## Sc6Ru5Co in Immm
PBEsol results
Θ_D (elastic): 379.2 K